At the r²SCAN level, vacancy-mediated aluminum diffusion in Ti2N in No. 136 (on Ti's site, paired with a vacancy of Ti) shows a m_Al, lowest-energy state of 0.0 μ_B, a ΔV_rel (ground state) of -4.4 Å3 and a shortest Al-N distance in the lowest-energy state of 1.99 angstrom.